Task: estimate the r2SCAN result for substitutional Nb on the Si site at the 30° Shockley partial dislocation in Si [Fd-3m] (Burgers vector 1/6⟨112⟩, line along ⟨110⟩, glide plane (111), core structure: glide set, with its core atoms paired along the line, one defect per 15.4 Å of line) (remark: this method missed its lab check).
Answer: binding energy to the dislocation in charge state 0 (positive = attractive) 1.27 eV, binding energy to the dislocation in charge state +1 (positive = attractive) 1.37 eV and binding energy to the dislocation in charge state -1 (positive = attractive) 0.94 eV

Task: estimate the r2SCAN result for interstitial O at the threading edge (a-type) dislocation in SiC [P63mc] (4H polytype, Burgers vector 1/3⟨11-20⟩, line along [0001], glide plane (1-100), lowest core structure found, one defect per 10.1 Å of line) (remark: this method missed its lab check in Si; the clean core has a lower form, which was corrected for; may not be converged with the cell's size; a better reconstructed core would probably bind less).
Answer: binding energy to the dislocation (positive = attractive) for a mid-gap Fermi level, charge state +1 at the core and 0 in the bulk 6.57 eV and binding energy to the dislocation in charge state 0 (positive = attractive) 6.59 eV